Within r²SCAN+rVV10, BeLa3Cl3 [Pm-3m] is found to have a computed bandgap of 0.0 eV.
Within r2SCAN, TaO(PO4) [Pnma] is found to have a computed bandgap of 3.6 eV.
Al2BeS4 [I-4] was studied in HSE06, where its computed bandgap equals 3.9 eV.
Within r²SCAN+rVV10, Al2MgTe4 [I-42m] is found to have a computed bandgap of 1.9 eV.